According to r2SCAN, ScYCF₂ (P3m1, #156) has a mean on site force constant (Y) of 216 N/m, a mean on site force constant (Sc) of 155 N/m, a mean on site force constant (C) of 173 N/m and a mean on site force constant (F) of 100 N/m.

According to r2SCAN, Ta (tantalum) (Im3̄m, #229) (600 K) has a median free path (heat carriers) of 35 nm, a median speed (heat carriers) of 2.1 km/s and a median lifetime (heat carriers) of 11 ps.

At the r2SCAN level, HfMgBi₂O₆ (P2₁/c, #14) shows a rms displacement at 298 K (Hf, a) of 0.069 Å, a rms displacement at 298 K (Hf, b) of 0.070 Å, a rms displacement at 298 K (Hf, c) of 0.065 Å, a rms displacement at 298 K (O, a) of 0.088 Å, a rms displacement at 298 K (O, b) of 0.092 Å and a rms displacement at 298 K (O, c) of 0.093 Å.

At the r²SCAN+rVV10 level, Ca₃PI₃ (I4₁32, #214) (600 K) shows a cubic forces at classical thermal displacements percent of harmonic of 29, a four phonon percent of heat carrying phonons scattering of 12 and a tunnelling percent of conductivity of 27.

According to HSE06, Sr3SF3 (R-3) has an electronic permittivity of 3.96, a refractive index of 1.99, a birefringence of 0.068, a reflectance below the gap of 0.109 and an electronic polarisability of 18.3 Å³ per formula unit.

At the r²SCAN+U level, Co₂Na₃SbO₆ (C2/m, #12) (600 K) shows a lattice thermal conductivity of 3.6 W/(m K), an isotopically pure lattice thermal conductivity of 3.6 W/(m K), a lattice thermal conductivity in 100 nm grains of 3.0 W/(m K), a lattice thermal diffusivity of 1.0 mm²/s, an isochoric heat capacity of 3.53 MJ/(m³ K) and a heat capacity weighted anharmonic linewidth percent of frequency of 4.6.

According to r2SCAN, hexagonal yttrium hydroxide has an energy of formation of -2.10 eV per atom. Measurements on it find a formation enthalpy of -338 kcal/mol.

According to r²SCAN+U+rVV10, FeCl₃ (ferric chloride) (P312, #149) has a mean phonon frequency (Fe) of 187 cm-1 and a mean phonon frequency (Cl) of 187 cm-1.